Computed values

Q: What does r²SCAN give for Ca3Cu2In9 [Immm]?
A: The resistivity × MFP, worst axis is 27.5 ×10⁻¹⁶ Ω m².

Task: estimate the r²SCAN result for LaScAu4In2 [R-3m].
Answer: resistivity × MFP, worst axis 15.8 ×10⁻¹⁶ Ω m²